Simulation summary

| Compound | Space group | Case | Method | DOS near E$_F$ (about ±0.4 eV) [states/eV per atom] |
|---|---|---|---|---|
| RhSn2 | I4/mcm | Ir substituting for Rh, 1 in 8 | DFT-PBEsol | 0.371 |